RbKThCl6 (P-31c) by r²SCAN+rVV10 shifted to the HSE06 gap -> n(E ⊥ c) at 589 nm 1.61, refractive index for 589 nm light polarised parallel to the c-axis 1.59
Pd2PtAl3 (P4/mmm) by r2SCAN -> Bader partial charge averaged over Pd sites -1.76 e, Bader partial charge averaged over Pt sites -2.29 e, Bader partial charge averaged over Al sites 1.94 e